compound, symmetry, case, method, remark, surface energy [J/m2]
Mn3As2, C2/m, (40-1)-oriented surface, r2SCAN meta-GGA, -, 0.9
CaYAlO4, R3m, (10-14)-oriented surface, r2SCAN meta-GGA, may be polar, 1.0
LiNi2Ga, I4/mmm, "(101) surface, no spin", r2SCAN meta-GGA, -, 1.6
ThCr2Si2C, P4/mmm, (100)-oriented surface, r2SCAN meta-GGA, -, 1.8